Simulation summary

- LaAuGaAl$_{2}$, film, in (100) orientation,, t$_{film}$ ≈ 9 Å, surface ∥ parent {100}_tet: HSE06 N(E) within ~0.2 eV of E$_{F}$ 0.431 states/eV per atom
- tetragonal RuIr$_{4}$Co$_{3}$(110) surface (space group P4/mmm, #123), slab thickness = 9.3 Å: N12 (remark: doubtful) electron work function 4.9 eV
- cubic MgZrPd$_{2}$ (space group Fm-3m, #225): r²SCAN cell volume per atom 17 Å³/atom
- Hf2PdCu (space group P4/mmm): SCAN+rVV10 (remark: doubtful: it includes the strain energy of another functional's geometry) E$_{form}$ -0.4 eV atom⁻¹
- cubic Ti$_{6}$Rh$_{7}$Al$_{16}$ (space group Fm-3m, #225), neutral point defect Mg$_{i}$, 29 atoms per supercell: vdW-DF2 N(E) within ~0.4 eV of E$_{F}$ 0.533 states/eV per atom
- monoclinic InGaAlB$_{2}$Sb$_{5}$ (space group Cm, #8): r²SCAN cell volume per atom 25 Å³/atom
- tetragonal Co$_{2}$IrPdSi$_{2}$ (space group P-4m2, #115): MACE-MPA-0 (machine-learned potential) cell volume per atom 14 Å³/atom
- orthorhombic Rb$_{2}$CdFCl$_{3}$(100) surface (space group Immm, #71), slab thickness = 11.1 Å: PBEsol E$_{surf}$ 0.3 J/m^2
- orthorhombic rubidium triiodide (RbI$_{3}$) (space group Pnma, #62), point defect Cs$_{Rb}$, 1/8 substitution: r²SCAN computed largest energy gap near the Fermi level 2.061 eV, computed occupied-unoccupied gap 2.061 eV
- monoclinic Y$_{4}$NiPd$_{3}$Si$_{2}$ (space group Cm, #8): MS-B86bl (remark: doubtful: it includes the strain energy of another functional's geometry) E$_{form}$ -0.8 eV atom⁻¹
- rhombohedral HfPtGa$_{6}$ (space group R-3m, #166), neutral point defect Hf$_{i}$, 32 atoms per supercell: r²SCAN+SOC N(E) within ~0.4 eV of E$_{F}$ 0.319 states/eV per atom
- trigonal discandium carbide (Sc$_{2}$C) (space group P-3m1, #164): HSE06 N(E) within ~0.4 eV of E$_{F}$ 0.551 states/eV per atom